{"formula": "non-crystalline SiOCN with 11 atom % H (represented by Si₄₀O₄₀N₁₈C₁₀H₁₄)", "case": "reaction Si-C + NH3 → Si-NH2 + H-C of one molecule with one Si-C bond, at one 1.89 Å bond picked for a low transition state, with the attacked Si bonded to 2 O, 1 N and 1 C, and the leaving C to 2 H and 2 Si at angles of 101°, 111° and 118° to the bond", "xc": "r2SCAN+rVV10", "remark": "the glass is a bond-switching model", "calculated Γ-point band gap of the cell before the molecule is introduced [eV]": 4.68, "calculated zone-center band gap of the supercell with the intact molecule next to the reaction site [eV]": 4.53, "calculated supercell bandgap at the Γ point in the transition state [eV]": 2.82, "calculated product-state energy gap of the cell at the Gamma point [eV]": 4.65}
{"formula": "a-SiCN:H with 39 at.% H (modeled as Si₃₆N₂₂C₂₈H₅₄)", "case": "reaction Si-C + NH3 → Si-NH2 + H-C of one molecule with one Si-C bond, one typical site, d(Si–C) = 1.85 Å, ∠Si–C–X = 106°, 110° and 116° to this bond, attacked Si coordination 1 H + 1 N + 2 C, leaving C coordination 1 H + 3 Si", "xc": "PBE0-D3(BJ) on r2SCAN+rVV10 geometries", "remark": "the glass is a bond-switching model", "calculated Γ-point band gap of the cell before the molecule is introduced [eV]": 5.67, "calculated zone-center band gap of the supercell with the intact molecule next to the reaction site [eV]": 5.66, "calculated supercell bandgap at the Γ point in the transition state [eV]": 5.61, "calculated product-state energy gap of the cell at the Gamma point [eV]": 5.68}
{"formula": "amorphous Si2N2O", "case": "reaction Si-N + H2 → Si-H + H-N of one molecule with one Si-N bond, at one 1.88 Å bond picked for a low transition state and for a low product, with the attacked Si bonded to 4 N, and the leaving N to 3 Si at angles of 89° and 156° to the bond", "xc": "PBE0-D3(BJ) on r2SCAN+rVV10 geometries", "remark": "a learned potential made the glass", "calculated Γ-point band gap of the cell before the molecule is introduced [eV]": 5.38, "calculated zone-center band gap of the supercell with the intact molecule next to the reaction site [eV]": 5.51, "calculated supercell bandgap at the Γ point in the transition state [eV]": 5.69, "calculated product-state energy gap of the cell at the Gamma point [eV]": 5.69}
{"formula": "Si₂₈B₆P₄O₇₅ model of BPSG with three B and two P for every 14 Si", "case": "reaction Si-O + HF → Si-F + H-O of one molecule with one Si-O bond, one typical bond, r = 1.61 Å, θ(Si–O–Si) = 137°, nearest neighbors of attacked Si: 4 O, of leaving O: 2 Si", "xc": "PBE0-D3(BJ) on r2SCAN+rVV10 geometries", "remark": "the glass is a bond-switching model", "calculated Γ-point band gap of the cell before the molecule is introduced [eV]": 7.73, "calculated zone-center band gap of the supercell with the intact molecule next to the reaction site [eV]": 7.75, "calculated product-state energy gap of the cell at the Gamma point [eV]": 7.78}
{"formula": "porous organosilicate glass (SiCOH) with two methyl groups to three Si (modelled as Si27C18O45H54)", "case": "reaction Si-O + HCl → Si-Cl + H-O of one molecule with one Si-O bond, at one 1.64 Å bond picked for a low transition state, with the attacked Si bonded to 3 O and 1 C, and the leaving O to 2 Si at an angle of 133° to the bond", "xc": "PBE0-D3(BJ) on r2SCAN+rVV10 geometries", "remark": "the glass is a bond-switching model; a higher saddle may lie on the way", "calculated supercell bandgap at the Γ point in the transition state [eV]": 7.06}
{"formula": "amorphous-phase Hf₂Si₂O₅N₂", "case": "reaction Hf-O + H2O → Hf-OH + H-O of one molecule with one Hf-O bond, for one typical Hf–O bond of length 2.36 Å, Hf bound to 6 O and 1 N, departing O bound to 3 Hf, Hf–O–Hf angles of 91° and 124° to this bond", "xc": "PBE0-D3(BJ) on r2SCAN+rVV10 geometries", "remark": "a learned potential made the glass", "calculated Γ-point band gap of the cell before the molecule is introduced [eV]": 5.32, "calculated zone-center band gap of the supercell with the intact molecule next to the reaction site [eV]": 5.27, "calculated supercell bandgap at the Γ point in the transition state [eV]": 5.21, "calculated product-state energy gap of the cell at the Gamma point [eV]": 5.23}
{"formula": "amorphous-phase CaMgSi₂O₆", "case": "reaction Mg-O + H2O → Mg-OH + H-O of one molecule with one Mg-O bond, at one 2.02 Å bond picked for a low transition state and for a low product, with the attacked Mg bonded to 5 O, and the leaving O to 1 Si, 1 Mg and 1 Ca at angles of 88° and 118° to the bond", "xc": "r2SCAN+rVV10", "remark": "a learned potential made the glass", "calculated Γ-point band gap of the cell before the molecule is introduced [eV]": 4.73, "calculated zone-center band gap of the supercell with the intact molecule next to the reaction site [eV]": 4.65}
{"formula": "P2O5-SiO2 glass with an atomic ratio Si:P of 8:1 (model composition Si₃₂P₄O₇₄)", "case": "reaction Si-O + H2 → Si-H + H-O of one molecule with one Si-O bond, one typical bond, r = 1.63 Å, θ(Si–O–Si) = 130°, nearest neighbors of attacked Si: 4 O, of leaving O: 2 Si", "xc": "r2SCAN+rVV10", "remark": "the glass is a bond-switching model", "calculated Γ-point band gap of the cell before the molecule is introduced [eV]": 5.94, "calculated zone-center band gap of the supercell with the intact molecule next to the reaction site [eV]": 6.00, "calculated supercell bandgap at the Γ point in the transition state [eV]": 6.00, "calculated product-state energy gap of the cell at the Gamma point [eV]": 5.77}
{"formula": "amorphous SiC:H dielectric whose H atomic fraction is 42% (represented by Si₄₀C₄₄H₆₀)", "case": "reaction Si-C + NH3 → Si-NH2 + H-C of one molecule with one Si-C bond, at one 1.91 Å bond picked for a low transition state and for a low product, with the attacked Si bonded to 1 H and 3 C, and the leaving C to 1 H and 3 Si at angles of 101°, 103° and 131° to the bond", "xc": "r2SCAN+rVV10", "remark": "the glass is a bond-switching model", "calculated Γ-point band gap of the cell before the molecule is introduced [eV]": 3.07, "calculated zone-center band gap of the supercell with the intact molecule next to the reaction site [eV]": 3.10, "calculated supercell bandgap at the Γ point in the transition state [eV]": 2.79, "calculated product-state energy gap of the cell at the Gamma point [eV]": 3.09}
{"formula": "hydrogenated amorphous silicon nitride (SiN:H) with 20% H (modelled as Si44N62H26)", "case": "reaction Si-H + H2O → Si-OH + H2 of one molecule with one Si-H bond, at one 1.47 Å bond picked as typical, with the attacked Si bonded to 1 H and 3 N, and the leaving H to 1 Si", "xc": "PBE0-D3(BJ) on r2SCAN+rVV10 geometries", "remark": "the glass is a bond-switching model", "calculated Γ-point band gap of the cell before the molecule is introduced [eV]": 6.01, "calculated zone-center band gap of the supercell with the intact molecule next to the reaction site [eV]": 6.08, "calculated supercell bandgap at the Γ point in the transition state [eV]": 5.99, "calculated product-state energy gap of the cell at the Gamma point [eV]": 5.98}